First-principles data

1. non-crystalline SiO2 carrying 4.1 OH per nm² of surface, Hf atom (in C9H24HfN3; bonded to 3 N, and to O of the surface) of the adsorbed product of the step O-H* + Hf(NEtMe)4 → O-Hf(NEtMe)3* + HNEtMe, θ = 0.69 nm⁻²: r2SCAN+rVV10 (remark: one small patch, and a learned potential made the glass; the surface is metastable, as it has a lower form; the product may have lower forms) minimum bond distance r_min(Hf–N) 2.00 Å, maximum Hf–N bond length 2.10 Å, Hf(adsorbate)-O(surface) bond distance 1.97 Å, height above the topmost non-hydrogen atom of the adsorbate-free surface 1.1 Å